DFT results

Sr2CaAl9 (R-3m) by DFT-HSE06 → density of states within about 0.4 eV of the Fermi level 0.338 states/eV per atom
Cu$_{3}$Gd$_{3}$Sb$_{4}$ (No. 220), neutral antisite antimony on the copper sublattice (Sb$_\text{Cu}$), 40 atoms/cell by DFT-PBEsol (remark: doubtful) → net spin moment of the cell 82.62 μB, largest spin moment on one atom 6.936 μB
RuCoCu2 (P4/mmm) by PET-OMat-S (machine-learned potential) → shear modulus (Hill average) 59.97 GPa, Young's modulus (Hill average) 162.1 GPa, elastic constant C11 273.2 GPa, elastic constant C12 161.6 GPa, elastic constant C13 144.2 GPa, elastic constant C33 214.9 GPa
VFeMnGeN (Fmmm) by DFT-r2SCAN → net moment 0.95 μB per atom
Ta2AlC MAX phase (P63/mmc), As substituting for Al, 1 in 8 by SevenNet-l3i5 (machine-learned potential) → substitution energy 0.15 eV
Hf$_{3}$Mn$_{2}$Zr (No. 123), neutral hafnium vacancy (V$_\text{Hf}$) (14-fold site), relative to the pure elements, supercell of 24 atoms by DFT-r2SCAN (remark: doubtful) → defect formation energy 1.51 eV
IrPtSc$_{2}$ (No. 65), neutral hydrogen in an interstitial position (H$_\text{i}$), 32 atoms/cell by HISS → density of states within about 0.4 eV of the Fermi level 0.314 states/eV per atom
As$_{3}$BiLa$_{6}$Sb$_{2}$ (No. 12) by BEEF-vdW → density of states within about 0.4 eV of the Fermi level 0.181 states/eV per atom
Cu$_{2}$Se$_{4}$Si (No. 121), bromine on the selenium site (Br$_\text{Se}$), on 1 of 20 sublattice sites by PET-OMat-S (machine-learned potential) → substitution energy -0.51 eV
Ir$_{2}$O$_{8}$RuW (No. 35), neutral oxygen vacancy (V$_\text{O}$) (site 2 of 4), 24 atoms/cell by DFT (LDA) → density of states within about 0.4 eV of the Fermi level 0.510 states/eV per atom
AlGaO$_{3}$ (No. 169) by MACE-MPA-0 (machine-learned potential) → energy of formation -2.52 eV per atom
AgSr$_{2}$Zn(0 1 0) (No. 38), t$_{film}$ = 9.1 Å by DFT-r2SCAN → density of states within about 0.2 eV of the Fermi level 0.686 states/eV per atom